First-principles data

SiI2⁻ formation by electron attachment to gas-phase SiOI2 with loss of a neutral oxygen atom
functional: ωB97M-V//ωB97X-D3(BJ)
remark: not checked against measurements
thermodynamic energy threshold E_thr at 0 K: 3.70 eV

a-TiO2 slab with 4.1 surface OH per nm², reaction Ru(acac)3 → Ru(acac)2* + acac* (Ru(acac)3 = tris(acetylacetonato)ruthenium), 1.46 nm² cell
functional: HSE06-D3(BJ)//r2SCAN+rVV10
remark: not checked against measurements; one patch of a glass that a learned potential made
E(adsorbed products) − E(separated reactants): -1.10 eV

the reaction SiI2N(CH3)2* → N(CH3)2* + SiI2* on Si-terminated hexagonal MoSi2(10-11)
functional: RPBE//rev-vdW-DF2
remark: the barrier may be too low, as DFT didn't follow the whole path
intrinsic activation energy of the surface step, from the adsorbed reactant: 0.35 eV

interstitially incorporated N2 molecule in amorphous-phase In2O3, at a site beside a void where it rests at charge 0 as an N2 molecule, with N bonded to no metal, and N bonded to no metal, Fermi level at the conduction band minimum, against N2 gas
functional: HSE06 (relaxed in HSE06)
remark: a learned potential made the glass; not checked against measurements; without dispersion; one site in one model
energy of formation for charge state 0: 1.68 eV

Si4O5N2 on (001)-oriented Si, N atom (bonded to 3 Si at 1.69 to 1.72 Å; 4.9 Å from the defect's centre; 1.9 Å into the amorphous Si4O5N2 from the interface) at interstitial H (charge -1; 1.4 Å into the Si from the interface) in a stack
functional: r2SCAN ΔSCF on HSE06 geometries
remark: atoms' shifts narrowly missed their lab check; one small model of the interface
N 1s binding energy shift with respect to the same atom without the defect: -0.36 eV

CHC(O)O(a) → CC(O)O(a) + H(a) on the Mo(110) facet
functional: optB88-vdW//rev-vdW-DF2
remark: the same calculation in rev-vdW-DF2 missed its lab check
intrinsic activation energy of the surface step, from the adsorbed reactant: 0.85 eV

regular Al–O bond near the interface between amorphous InGa3Zn2O8 and amorphous Al2O3 on top of it, 1.9 Å into the amorphous Al2O3 from interface 1, total charge 0, reaction: Al-O + H2 → Al-H + H-O
functional: r2SCAN
remark: one path at one site in one model; the bonds that change differ from those named; the end is hardly a minimum; not checked against measurements
energy of the final state with respect to the neutral site plus free H2: 2.49 eV

ordered Hf0.5Zr0.5O2 [Pc], V_O center, polar orthorhombic phase, Hf and Zr in alternate (001) planes, charge -2, on the O site with 2 Hf at 2.13 to 2.25 Å and 2 Zr at 2.13 to 2.26 Å, atom: Zr with 6 O at 2.09 to 2.51 Å, 2.0 Å from the defect
functional: PBEsol ΔSCF on r2SCAN geometries
remark: such values missed their lab check, which had only other elements; less sure, as charge may have moved towards the hole
Zr 3d XPS chemical shift relative to the defect-free host: -2.37 eV

gaseous PbS, name: lead monosulfide
functional: ωB97M-V without VV10//ωB97X-D3(BJ)
remark: not checked against measurements
α_iso (static, electronic): 9.87 Å^3

amorphous hydrogenated silicon carbonitride (a-SiCN:H) containing 39 at.% hydrogen (Si36N22C28H54 model), reaction Si-H + HBr → Si-Br + H2 of one molecule with one Si-H bond, at one 1.49 Å bond picked as typical, with the attacked Si bonded to 2 H and 2 C, and the leaving H to 1 Si
functional: PBE0-D3(BJ) on r2SCAN+rVV10 geometries
remark: not checked against measurements; the glass is a bond-switching model
reactant complex energy with respect to the isolated molecule and the empty glass: -0.44 eV

amorphous InGaZnO4 generated with a cooling rate of 3 K/ps, In atom (neighbours O at 2.07, 2.13, 2.19, 2.22, 2.25 and 2.36 Å; nearest metal Ga at 3.17 Å; 2.63 Å from the defect) at interstitial H (charge +1; as a hydroxyl; nearest metals Zn at 2.4 Å, In at 2.6 Å, In at 2.7 Å, In at 2.8 Å and In at 2.8 Å)
functional: LAK ΔSCF on r2SCAN geometries
remark: not checked against measurements; a learned potential made the glass; without the cell's charged background, about 0.2 eV higher per unit of positive charge
In 3d core-level binding energy shift relative to the In average in the defect-free film: -0.05 eV

CCCC* → 2 C2* on the Si-terminated IrSi(011) surface (b < a < c)
functional: optB88-vdW//rev-vdW-DF2
remark: not checked against measurements
ΔE_rxn (species adsorbed separately): 0.44 eV

diamond-cubic Ge [Fd-3m], Sb on Ge's site next to a vacancy of Ge, net spin 2 μB at charge -1 and 1 μB at charge -2
functional: HISS
remark: the spin is unsure; such values missed their lab check
emission FWHM at 0 K for electron capture in charge state -1: 0.08 eV
photoluminescence linewidth at 0 K for recombination of a valence-band hole with the defect in charge state -2: 0.09 eV

CO-precovered Rh(111) (6.0 CO per nm²) with adsorbed HCO, 1.01 nm² cell
functional: optB88-vdW//rev-vdW-DF2
remark: the same calculation in rev-vdW-DF2 missed its lab check on clean surfaces
energy of formation from CH4(g), H2O(g) and H2(g): 1.15 eV

clean (110) surface of RuAl, surface Ru atom (bonded to 6 Al and 4 Ru, and to Si of the adsorbate; 0.1 Å above the adsorbate-free surface's top heavy atom) beside intact adsorbed SiH3, coverage 1.00 per nm²
functional: PBEsol ΔSCF on r2SCAN+rVV10 geometries
remark: its lab check passed, but had no case like this; partly dissociated, with a bond stretched by over 18%; at best metastable, as a reacted form is lower
ΔBE(Ru 3d5/2) vs. the substrate peak: 0.13 eV

O-site vacancy in amorphous quaternary In–Ga–Zn–O, In:Ga:Zn = 2:3:1, 174-atom sample no. 8, Fermi level at the conduction band minimum, against ½O2
functional: HSE06 (relaxed in HSE06)
remark: a learned potential made the glass; not checked against measurements; the highest saddle's energy is only estimated; corrected for the glass's own relaxation
sum of the lowest formation energy and the long-range migration barrier, charge +2: 3.49 eV

β-Si3N4(0001) surface with 6.0 NH2/nm² and 6.0 NH/nm², reaction N-Zr(C5H5)(NMe2)2* + NH3 → N-Zr(C5H5)(NH2)(NMe2)* + HNMe2 (co-reactant's ligand exchange; following N-H* + ZrCp(NMe2)3 → N-Zr(C5H5)(NMe2)2* + HNMe2; the grafted Zr is bonded to one NH of the surface), 1.50 nm² cell
functional: r2SCAN+rVV10
bond distance of the new Zr-N bond in the product state: 2.07 Å

ZrCl2Br + Cl⁺ + 2e⁻ channel in the electron ionization of gas-phase ZrCl3Br
functional: PBE0-D3(BJ)//ωB97X-D3(BJ)
remark: not checked against measurements
thermodynamic energy threshold E_thr at 0 K: 17.83 eV

clean (110) surface of tungsten, AlCl3 adsorbed on a full inhibitor layer of butanethiol (bound by BuSH → C4H9* + S* + ½ H2; 2.7 per nm²), less one molecule per cell,, 1.48 nm² cell
functional: optB88-vdW//r2SCAN+rVV10
remark: not checked against measurements
molecular adsorption energy (negative if bound): -2.36 eV

layered hexagonal GaN (layers constrained to be planar) with 33.3% of the cations replaced by Sc atoms that fill adjacent basal planes one after another, stress-free, Ga32Sc16N48 cell
functional: r2SCAN+rVV10
a-axis lattice parameter: 3.485 Å
c-axis length: 4.447 Å

clean NiSi(010) (Pnma setting, b the shortest axis), surface Ni atom (bonded to 4 Si, and to Cl of the adsorbate; 0.2 Å above the adsorbate-free surface's top heavy atom) beside intact adsorbed AlCl3, coverage 0.89 per nm²
functional: r2SCAN ΔSCF on r2SCAN+rVV10 geometries
remark: its lab check passed, but had no case like this; the thin slab distorts; the surface is metastable, as it has a lower form; its calibration, in a metal, may not carry over
binding energy E_b of the nickel 2p3/2 level with respect to the Fermi energy after calibration to one experimental line: 852.90 eV

wurtzite GaN with Mg on 25% of the cation sites and Ge on 25% of the cation sites, stress-free, one quasi-random Ga24Mg12Ge12N48 cell
functional: r2SCAN+rVV10
remark: not checked against measurements
a-axis lattice parameter: 3.208 Å
c-axis length: 5.180 Å

(101) surface of α-cristobalite SiO2 with 4.9 Q³ silanols/nm², band of the Si-O stretch of OH bonded to Hf and Si (mixed with the motion of the slab's own bonds; one mode per cell) at the reacting site after the step Hf-O-H* + SiH3(NiPr2) → Hf-O-SiH3* + HNiPr2 (earlier: HfCl4 binds at O-H and loses Cl as HCl, then H2O replaces the grafted group's Cl with OH, releasing HCl (three times)), 1.6 nm² cell
functional: rev-vdW-DF2
remark: the product may have lower forms
mean length of the bonds involved in the stretch: 1.682 Å

freestanding (111)-oriented cubic fluorite CeO2 (Fm-3m) film 5 cation layers thick, with 1 H2O taken up on each face per 51 Å² cell
functional: r2SCAN+rVV10
remark: this method missed its lab check
specific surface energy (mean of both faces, relative to the crystal and free H2O at 0 K): 0.83 J m-2
total-energy change on adsorption per H2O added to the pristine slab (negative if stabilizing): -0.709 eV

a-HfO2 slab with 6.7 surface OH per nm², H2O adsorbed on a full inhibitor layer of methanesulfonic acid (bound by MeSO3H + OH* → CH3SO3* + H2O; 4.2 per nm²), 1.19 nm² cell
functional: transition-state theory on optB88-vdW//r2SCAN+rVV10
remark: r2SCAN+rVV10 missed its lab check on layers' densities and losses; one patch of a glass that a learned potential made
Arrhenius E_a for molecular desorption at 250 °C: 0.78 eV
log10(k_des/s⁻¹) for molecular desorption at 150 °C: 7.2
log10(k_des/s⁻¹) for molecular desorption at 250 °C: 9.0
log10(k_des/s⁻¹) for molecular desorption at 350 °C: 10.2
log10(k_des/s⁻¹) for molecular desorption at 450 °C: 11.1

amorphous In-Ga-Zn oxide (In:Ga:Zn = 4:1:1), In atom (neighbours O at 2.07, 2.08, 2.10, 2.18, 2.29 and 2.54 Å; nearest metal Zn at 3.06 Å; 4.94 Å from the defect) at an O vacancy (charge +1; the missing O was bonded to 1 In, 1 Ga and 2 Zn; nearest metals Ga at 1.8 Å, In at 2.3 Å, Zn at 2.3 Å, Zn at 2.5 Å and Zn at 3.4 Å)
functional: LAK on r2SCAN geometries
remark: not checked against measurements; a learned potential made the glass; it may ionize in a larger cell; the isotropic part lacks core polarization; this form is never the stable one in HSE06
isotropic hyperfine interaction with the indium-115 nucleus: 139 MHz
weakest principal hyperfine coupling to the indium-115 nucleus: 134 MHz
principal value of A(¹¹⁵In) with the second-largest magnitude: 135 MHz
¹¹⁵In hyperfine coupling tensor principal component (largest in magnitude): 149 MHz

interstitial H near the interface of monoclinic ZrO2(001) on amorphous SiO2, 6.3 Å into the amorphous SiO2 from interface 1, bonded to 1 O at charge +1, bonded to 1 Si at charge -1
functional: HSE06
remark: one site in one model; its depth differs with its charge; this method missed its lab check
spacing of the (q/q−1) and (q+1/q) charge transition levels, U_eff = ε(q/q−1) − ε(q+1/q), at q = 0: -1.27 eV

gaseous CrS3⁻, doublet, anion of: chromium trisulfide
functional: ωB97X-D3(BJ)
Cr–S interatomic distance (central atom to ligand): 2.036 Å
S–Cr–S valence angle: 120 °

Ni2Al3 [P-3m1], migration of the H interstitial, no tunneling, in the fastest direction, nearly isotropic, under 1 bar of H2, as if the solution stayed dilute and no compound formed
functional: PBEsol + harmonic transition-state theory on rescaled r2SCAN geometries and vibrations
remark: not checked against measurements
log₁₀ of the permeability Φ (atoms m⁻¹ s⁻¹) at 100 °C: 8.1
log₁₀ of the permeability Φ (atoms m⁻¹ s⁻¹) at 400 °C: 13.2
log₁₀ of the permeability Φ (atoms m⁻¹ s⁻¹) at 800 °C: 15.6

wurtzite-type AlN with calcium substituted on 8.33% and hafnium on 8.33% of the cation sites, (0001) film at -3% biaxial strain, one quasi-random Al40Ca4Hf4N48 cell
functional: r2SCAN+rVV10
mean BEC of N perpendicular to c: -2.62 e
Z*_33(N), mean, with axis 3 along c: -2.77 e

cristobalite-like germanium diselenide [I-42d], Cr_Ge center
functional: r2SCAN+rVV10 with HSE06 band edges
remark: this method missed its lab check on levels
zero-phonon line for hole capture in charge state -1: 1.21 eV
lattice reorganization energy λ (h⁺ capture, initial q = -1): 0.33 eV
mean phonon energy ħω for hole capture at q = -1: 18 meV
S (Huang–Rhys, lower bound) for h⁺ capture at q = -1: 18.2
classical energy barrier for hole capture by multiphonon emission at charge -1: 0.60 eV
photoluminescence linewidth at 300 K for recombination of a valence-band hole with the defect in charge state -1: 0.31 eV

layered hexagonal (held flat) Ga0.75Sc0.25N with Lu on 16.7% of the cation sites, stress-free, one quasi-random Ga28Sc12Lu8N48 cell
functional: r2SCAN+rVV10
ECN(N): 4.1
average bond length l_av of N: 2.065 Å